{"formula": "fluorinated α-Al2O3(0001), θ(F) = 15.3 nm⁻²", "case": "ligand transfer F* + AlCl2(CH3) → Cl* + AlFCl(CH3), which hands Cl to a top Al atom (originally bonded to 3 O and 3 F), 1.37 nm² surface cell", "xc": "rev-vdW-DF2//r²SCAN+rVV10", "remark": "not checked against measurements; a surface atom is also pulled from its site", "reaction energy (from the separated reactants to the adsorbed products, before desorption) [eV]": 0.69}